Calculated properties

According to MACE-MPA-0 (machine-learned potential), MoSi2-type Au$_{2}$Al has an average volume per atom of 16.9 Å3/atom. At the PBE+U level, KFeTe$_{2}$ (space group #15) shows a magnetization M of 0.00 Bohr magnetons per atom.